DFT results

tetragonal scheelite BiO4V by DFT-r2SCAN → formation energy -2.09 eV per atom
Heusler Pd2ZrAl (space group Fm-3m) by DFT-r2SCAN → formation energy -0.83 eV per atom